Simulation summary

compound, space group, method, remark, result
Tl2GeF6, Fm-3m, PBEsol, -, hole mass (harmonic mean over directions) 1.223 m_e; shear modulus (Hill average) 6.59 GPa; Young's modulus (Hill average) 18.04 GPa; elastic constant C11 31.54 GPa; elastic constant C12 18.45 GPa
Al5GaTe6, Cm, rVV10, doubtful: it relaxed to a cell whose proportions differ from the given one's by over 8%, hole mass (harmonic mean over directions) 0.232 m_e; shear modulus (Hill average) 14.81 GPa; Young's modulus (Hill average) 37.36 GPa; highest zone-centre vibration of the computed cell 420.2 cm⁻¹; energy of mixing from GaTe and AlTe in the R-3m structure -3.825 meV/atom; Poisson's ratio (Hill average) 0.261